crystal	case	method	remark	O 1s core-level binding energy (CLBE, from the surface's pre-adsorption vacuum level, aligned to one measured peak) [eV]	ΔBE(O 1s) vs. the substrate peak [eV]
bare non-crystalline Al$_2$O$_3$	O atom (bonded to H and C, and to Al of the surface) of intact adsorbed EtOH, 0.90 nm⁻² coverage	PBEsol ΔSCF on r2SCAN+rVV10 geometries	one small patch, and a learned potential made the glass; at best metastable, as a reacted form is lower	540.48	3.59